{"compound": "CuGa2Te4", "space_group": "#121", "system": "started as I-42m", "method": "r2SCAN meta-GGA", "density [g/cm³]": 5.748, "mean distance to the nearest neighbour [Å]": 2.593, "lattice constant a [Å]": 5.754, "lattice constant c [Å]": 12.45, "shortest distance from Cu to another atom [Å]": 2.579}
{"compound": "Nb8Ni", "space_group": "#139", "method": "r2SCAN meta-GGA", "density [g/cm³]": 8.606, "mean distance to the nearest neighbour [Å]": 2.781, "lattice constant a [Å]": 9.632, "lattice constant c [Å]": 3.336, "mean distance from the Ni site to its 8 nearest neighbours [Å]": 2.772}
{"compound": "Mg8TiSi3O16", "space_group": "Pm", "method": "r2SCAN meta-GGA", "density [g/cm³]": 3.291, "mean distance to the nearest neighbour [Å]": 1.784, "lattice constant a [Å]": 4.815, "lattice constant b [Å]": 5.982, "lattice constant c [Å]": 10.21, "β of the conventional cell [°]": 90.02}
{"compound": "CsCl-type RhAl", "system": "-1.5% biaxial strain in the (001) plane", "method": "r2SCAN meta-GGA", "density [g/cm³]": 8.289, "mean distance to the nearest neighbour [Å]": 2.567, "shortest distance from Rh to its first shell of neighbours [Å]": 2.567, "longest distance from Rh to its first shell of neighbours [Å]": 2.567, "strain normal to the (001) plane [%]": 1.587, "experiment": "unstrained RhAl (Pm-3m): density 8.1 g/cm³ (X-ray)"}